We ran r²SCAN+rVV10 on diindium pentatelluride(I) (Cc) and found that its net magnetization is 0.00 μ_B/atom.
We ran r2SCAN meta-GGA on BaPd₂P₂ (P4/mmm) and found that its volume is 20.9 Å^3/atom.
We ran r2SCAN meta-GGA on CoTiS₂ (P-3m1) (remark: the magnetic order is undecided) and found that its net magnetization is 0.17 μ_B/atom.
We ran HSE06 with charged-cell correction on the 4H polytype of SiC containing 10^19.6 Al atoms/cm³ and 10^19 Ge atoms/cm³ as dopants after growth at 2000 °C with anion share 1 and found that its acceptor ionization energy is 0.213 eV.
When Cs₂CaF₄ (I4/mmm) is calculated with r2SCAN meta-GGA, the formation energy from the elements is -3.49 eV atom⁻¹.
We ran a calculation of the electrons' pair interaction (RPA screening on LDA's bands, with Morel-Anderson retardation) on Co2BeSi (Fm-3m) and found that its Morel–Anderson pseudopotential for 25 meV phonons is 0.10.
When SrPdF₄ (I4/mcm) is calculated with r2SCAN meta-GGA, the ρ is 4.95 g/cm3, the energy above the convex hull of competing phases is -7 meV per atom and the cohesion energy is 4.41 eV atom⁻¹. In the lab, SrPdF4 (I4/mcm) shows a density of 5 g/cm³ (KBrF4 type, X-ray).
When CsAs4O6F (C2/m) is calculated with HSE06+D3, the calculated energy band gap is 4.46 eV.